{"formula": "ordered Ge₀.₅Si₀.₅O₂ (110)", "sg": "C222₁", "case": "d_slab = 5.1 Å", "xc": "DFT-LDA", "ionization potential [eV]": 8.82}
{"formula": "cubic zirconium oxysulfide (001)", "case": "d_slab = 8.5 Å", "xc": "RPBE", "ionization potential [eV]": 4.79}
{"formula": "GaYO₃ (001)", "sg": "C2/m", "case": "d_slab = 6.0 Å", "xc": "DFT (PBEsol)", "ionization potential [eV]": 6.42}
{"formula": "ordered W₀.₅Mo₀.₅S₂", "sg": "Cm", "case": "2D sheet, 2-layer slab", "xc": "HSE06@PBE", "remark": "doubtful", "ionization potential [eV]": 5.47}
{"formula": "InBi₂SbS₂Te₄", "sg": "Pm", "case": "2D sheet, 3-layer slab", "xc": "vdW-DF-cx", "remark": "doubtful", "ionization potential [eV]": 4.91}
{"formula": "SnSSe", "case": "neutral point defect V_{Sn} (next to 4 S and 2 Se) in a sheet, periodic cell with 27 atoms", "xc": "RPBE", "remark": "doubtful", "ionization potential [eV]": 6.12}
{"formula": "In2GaAs2Sb", "sg": "Imm2", "case": "(010) surface, 6.4 Å film", "xc": "DFT-LDA", "ionization potential [eV]": 4.69}
{"formula": "Pb3S2Se", "sg": "P-3m1", "case": "(10-10) surface, 7.3 Å film", "xc": "HSE03", "ionization potential [eV]": 5.39}
{"formula": "MgKAs (11-20)", "sg": "P6₃mc", "case": "d_slab = 8.9 Å", "xc": "HSE06@PBE", "ionization potential [eV]": 3.07}
{"formula": "beta-copper pyrophosphate (110)", "sg": "C2/m", "case": "d_slab = 10.4 Å", "xc": "r2SCAN meta-GGA", "ionization potential [eV]": 6.94}
{"formula": "Ga2GeTe", "sg": "R3m", "case": "(11-20) surface, 6.2 Å film", "xc": "r2SCAN+D3(BJ)", "ionization potential [eV]": 4.85}
{"formula": "ordered Cd₀.₅Zn₀.₅Te (11-20)", "sg": "R3m", "case": "d_slab = 8.8 Å", "xc": "DFT (PBEsol)", "ionization potential [eV]": 5.26}
{"formula": "Sn₄S₂TeSe", "case": "2D sheet", "xc": "DFT (PBE)", "ionization potential [eV]": 4.14}
{"formula": "SnGeSeTe (11-20)", "sg": "R3m", "case": "d_slab = 8.3 Å", "xc": "DFT (PBE)", "ionization potential [eV]": 4.61}
{"formula": "Al2PSb", "sg": "P3m1", "case": "(11-20) surface, 12.3 Å film", "xc": "RPBE+D3", "ionization potential [eV]": 4.74}
{"formula": "BiSbSeTe₂", "sg": "R3m", "case": "2D sheet, 2-layer slab", "xc": "DFT-LDA", "remark": "doubtful", "ionization potential [eV]": 5.60}
{"formula": "tetragonal hafnium oxide (100)", "case": "d_slab = 3.6 Å", "xc": "DFT (PBE)", "ionization potential [eV]": 6.29}
{"formula": "alpha-Ga2O3", "sg": "R-3c", "case": "(0001) surface, 6.7 Å film", "xc": "DFT (PBE)", "ionization potential [eV]": 7.30}
{"formula": "aluminum nitride (110)", "sg": "F-43m", "case": "d_slab = 4.6 Å", "xc": "DFT-LDA", "ionization potential [eV]": 5.39, "experimental value": "AlN (P63mc): ionisation energy = 9.5 eV (air-exposed epitaxial film, unchanged after sputter and anneal, synchrotron ARUPS)"}
{"formula": "Ga₂InAl₃TeSe₅", "case": "2D sheet", "xc": "PBE+D4", "remark": "doubtful", "ionization potential [eV]": 5.80}
{"formula": "zinc tungstate", "sg": "C2/c", "case": "2D sheet, layer number N = 1", "xc": "DFT-LDA", "ionization potential [eV]": 7.88}
{"formula": "rhombohedral indium monoselenide", "case": "2D sheet, 3-layer slab", "xc": "PBE0@PBE", "ionization potential [eV]": 6.11}
{"formula": "Sn₂ZrSe₃S₃", "case": "2D sheet", "xc": "DFT (PBEsol)", "remark": "doubtful", "ionization potential [eV]": 6.14}
{"formula": "Ga₃SeS₂", "case": "2D sheet", "xc": "DFT-LDA", "ionization potential [eV]": 5.88}
{"formula": "chalcopyrite copper gallium diselenide (110)", "sg": "I-42d", "case": "d_slab = 7.9 Å", "xc": "DFT (PBE)", "ionization potential [eV]": 5.12}
{"formula": "ordered AlP₀.₇₅As₀.₂₅ (11-20)", "sg": "R3m", "case": "d_slab = 5.9 Å", "xc": "PBE+D3", "ionization potential [eV]": 5.62}
{"formula": "Y₂OTe₂ (11-20)", "sg": "P-6m2", "case": "d_slab = 4.0 Å", "xc": "HSE06@PBE", "ionization potential [eV]": 4.66}
{"formula": "AlTlPAs (010)", "sg": "Pm", "case": "d_slab = 6.2 Å", "xc": "HSE06+D3(BJ)", "ionization potential [eV]": 5.47}
{"formula": "TiZrSr₂O₆ (100)", "sg": "I4/m", "case": "d_slab = 5.6 Å", "xc": "r2SCAN+D3(BJ)-ATM", "ionization potential [eV]": 5.65}
{"formula": "HfGeO4", "sg": "Cmmm", "case": "(100) surface, 9.9 Å film", "xc": "HSE06@PBE", "ionization potential [eV]": 8.95}
{"formula": "PdF2-type magnesium fluoride (001)", "case": "d_slab = 10.0 Å", "xc": "PBE0@PBE", "ionization potential [eV]": 10.49}
{"formula": "ZnCd₂SeTe₂ (11-20)", "sg": "P3m1", "case": "d_slab = 8.8 Å", "xc": "HSE06@PBE", "ionization potential [eV]": 5.83}